Task: estimate the HSE06-D3(BJ)//r2SCAN+rVV10 result for the reaction C2H6ClOSi* + H* → C2H7ClOSi at a full inhibitor layer of dichlorodimethylsilane (bound by SiMe2Cl2 + H* → SiC2H6Cl* + HCl; 3.3 per nm²) on amorphous HfO2 with 6.7 OH per nm² (1.19 nm² cell) (remark: r2SCAN+rVV10 missed its lab check on layers' densities and losses; one patch of a glass that a learned potential made; the saddle may be that of another motion).
Answer: activation energy Ea 0.78 eV and largest Ea from a path minimum 0.88 eV

Q: What does transition-state theory on rev-vdW-DF2//r2SCAN+rVV10 give for MoCl5 adsorbed on a full inhibitor layer of butanethiol (bound by BuSH → C4H9S* + ½ H2; 5.3 per nm²) on W(110), with half a layer of O in threefold hollows (2×1) (1.70 nm² cell, gas at 10 Pa) (remark: not checked against measurements; each molecule is taken to wait as the bound ion; the adsorbed precursor is ionized, so this holds only at about one per cell; with estimated vibrations)?
A: The log10 of the equilibrium fractional coverage by the intact molecule at 400 °C, ignoring reactions is -5.3.

Task: estimate the transition-state theory on optB88-vdW//r2SCAN+rVV10 result for bis(ethylcyclopentadienyl)ruthenium adsorbed on a full inhibitor layer of imidazole (bound by imidazole → C3H3N2* + ½ H2; 3.9 per nm²) on clean TiN(100) (in-plane cell area 1.78 nm², pressure of the gas 10 Pa) (remark: not checked against measurements; with estimated vibrations).
Answer: log10 of the equilibrium fractional coverage by the intact molecule at 250 °C, ignoring reactions -4.3

Task: estimate the transition-state theory on rev-vdW-DF2//r2SCAN+rVV10 result for the reaction TiCl4 → TiCl4* (between the inhibitors) at a full inhibitor layer of bis(dimethylamino)dimethylsilane (bound by SiMe2(NMe2)2 → SiC6H17N2* + ½ H2; 1.9 per nm²) on bare (0001) face of ruthenium (in-plane cell area 1.57 nm², pressure of the gas 10 Pa) (remark: not checked against measurements; from a constrained structure, not a true saddle; other bonds change too; the adsorbed precursor is ionized, so this holds only at about one per cell; the inhibitors move aside, over an unknown barrier; the top may be a constrained point on the way into the layer; with estimated vibrations).
Answer: log10 of the site-normalized net reaction rate in s⁻¹ at 250 °C, with competing channels neglected 3.1

Task: estimate the transition-state theory on ωB97M-V//r2SCAN+rVV10 result for the reaction O-[C3H9Si]* + Ir(MeCp)(chd) → O-Ir(chd)* + [C3H9Si]MeCp (Ir(MeCp)(chd) = (1,3-cyclohexadiene)(methylcyclopentadienyl)iridium) at a full inhibitor layer of (dimethylamino)trimethylsilane (bound by SiMe3(NMe2) + H* → SiC3H9* + C2H7N; 2.8 per nm²) on amorphous SiO2 with 4.1 OH per 100 Å² of surface (in-plane cell area 1.45 nm², pressure of the gas 10 Pa) (remark: not checked against measurements; from a constrained structure, not a true saddle; one patch of a glass that a learned potential made; the final products' energy is unknown; the slab has a lower form; with estimated vibrations).
Answer: log10 of the site-normalized net reaction rate in s⁻¹ at 150 °C, with competing channels neglected -46.6, log10 of the site-normalized net reaction rate in s⁻¹ at 250 °C, with competing channels neglected -38.0 and log10 of the site-normalized net reaction rate in s⁻¹ at 350 °C, with competing channels neglected -32.1

Task: estimate the r2SCAN+rVV10 result for the reaction Ru(tmm)(CO)3 → Ru(tmm)(CO)2* + CO* (Ru(tmm)(CO)3 = tricarbonyl(trimethylenemethane)ruthenium) at a full inhibitor layer of isopropanol (bound by iPrOH → C3H7O* + ½ H2; 3.4 per nm²), less one molecule per cell, on bare (111) face of copper (surface cell area 1.48 nm²) (remark: not checked against measurements; the inhibitors move aside, over an unknown barrier).
Answer: energy of the adsorbed products relative to the separated reactants -0.91 eV